First-principles data

HSE06 on r2SCAN geometries predicts that an H atom (of a hydroxyl; nearest O at 0.970 and 2.22 Å; its O has Zn at 2.05 Å (which has 4 O), In at 2.20 Å (6 O), In at 2.50 Å (6 O)) at interstitial H (charge +1; as a hydroxyl; nearest metals Zn at 2.4 Å, In at 2.5 Å, Zn at 2.7 Å, In at 2.7 Å and Ga at 3.0 Å) in amorphous In-Ga-Zn oxide (In:Ga:Zn = 2:1:3) (remark: such values missed their lab check, which had only other elements; a learned potential made the glass; includes a lasting rearrangement of the glass) has a ²H C_Q of 0.290 MHz and a quadrupolar asymmetry of 0.02.

LAK on r2SCAN geometries predicts that an H atom (neighbours In at 1.68 Å (which has 4 O), Ga at 2.17 Å (3 O); nearest O at 2.46 and 2.49 Å) at an O vacancy holding one H (charge -1; as H on metal; the missing O was bonded to 1 In and 2 Ga; nearest metals Ga at 1.4 Å, Ga at 1.6 Å, In at 2.4 Å, Ga at 2.8 Å and Ga at 3.4 Å) in amorphous In-Ga oxide (In:Ga = 1:5) (remark: such values missed their lab check, which had only other elements; a learned potential made the glass; metals trap two of the electrons, and in HSE06 such forms are almost never as stable as charge +1) has a ²H C_Q of 0.079 MHz and a quadrupolar asymmetry of 0.18.